## IrCuAl2 (Cmme, No. 67)
r²SCAN+rVV10 results
compression modulus: 196 GPa

## LiSc3Ru2 (P4/mmm, No. 123)
DFT (r2SCAN) results
compression modulus: 58 GPa

## Sc(TeO3)F (P21/m, No. 11)
DFT (r2SCAN) results
compression modulus: 80 GPa

## Zr8C3N2 (C2/m, No. 12)
r²SCAN+rVV10 results
compression modulus: 165 GPa

## Ca2Pt2Ge (C2/c)
DFT (r2SCAN) results
compression modulus: 85 GPa

## YTi2Ga4 (I4/mmm, No. 139)
DFT (r2SCAN) results
compression modulus: 102 GPa

## HoPt3 (Pm-3m)
DFT (r2SCAN) results
compression modulus: 194 GPa

## Cs2BaNb2O7 (C2/m, No. 12)
DFT (r2SCAN) results
compression modulus: 52 GPa